{"formula": "hexagonal ZrRhGa", "sg": "P-62m", "xc": "GGA-PBE", "modulus of rigidity (G) [GPa]": 41.9, "Young's modulus [GPa]": 115}
{"formula": "monoclinic Sr3Al2As4", "sg": "C2/c", "xc": "r2SCAN+rVV10", "calculated band gap [eV]": 1.48}